{"compound": "(101) surface of α-cristobalite SiO₂ with 4.9 Q³ silanols/nm²", "system": "band of the rock of CH3 bonded to Si (the highest in wavenumber of 4 such; one mode per cell) at the reacting site after the step O-H* + SiMe3Cl → O-SiMe2Cl* + CH4, slab model with a cell area of 1.6 nm²", "method": "DFT (PBEsol)", "remark": "not checked against measurements; the product may have lower forms", "I_IR per cell (E ⊥ surface) [km/mol]": 5.7}